Calculated properties

a-InGaZnO₄ obtained at a quenching rate of 3 K ps⁻¹, O atom (bonded to 2 In, 1 Ga and 1 Zn; 3.52 Å from the defect) at interstitial H (charge -1; as H on metal; nearest metals In at 1.9 Å, In at 2.0 Å, Ga at 2.7 Å, Ga at 2.8 Å and Zn at 3.0 Å) by HSE06 on r2SCAN geometries (remark: such values missed their lab check; a learned potential made the glass; usually not the lowest form at this charge) => ¹⁷O NMR quadrupolar coupling parameter C_Q -1.89 MHz